{"compound": "α-Al₂O₃", "space_group": "No. 167", "system": "iron dopant on an aluminum site (FeAl), q = +1, S = 1, approximate C1 symmetry", "method": "PBEsol on HSE06 geometries", "net spin on all the Al atoms [electrons]": 0.03, "net spin on all the Fe atoms [electrons]": 1.73, "net spin on all the O atoms [electrons]": 0.25}
{"compound": "wurtzite AlN", "space_group": "No. 186", "system": "silicon dopant on a nitrogen site (SiN), charge state 0, total spin 1/2, approximate point group C1", "method": "hybrid DFT (HSE06)", "net spin on all the Al atoms [electrons]": 0.26, "net spin on all the N atoms [electrons]": 0.27, "net spin on all the Si atoms [electrons]": 0.47}